Calculated properties

When Al substituting for Zn (site 1 of 3) in Mg3Zn3S4Se2 (Cm) (16.7% Al) is calculated with r2SCAN+rVV10, the theoretical width of the largest electronic gap close to EF is 2.813 eV and the theoretical gap between the highest occupied and lowest unoccupied levels is 0.000 eV.
We ran LDA on orthorhombic RbTe (Pbam) and found that its theoretical width of the largest electronic gap close to EF is 0.798 eV and its theoretical gap between the highest occupied and lowest unoccupied levels is 0.798 eV.
When a Sn atom occupying a Ga lattice site (site 2 of 2) in monoclinic Ga2AlB2P5 (Cm) (1-in-10 replacement) is calculated with PBEsol, the theoretical width of the largest electronic gap close to EF is 0.558 eV and the theoretical gap between the highest occupied and lowest unoccupied levels is 0.000 eV.
When Te substituting for Se (5-fold site) in CaY2Se4 (P2/m) (1 in 16) is calculated with HSE06, the theoretical width of the largest electronic gap close to EF is 1.966 eV and the theoretical gap between the highest occupied and lowest unoccupied levels is 1.966 eV.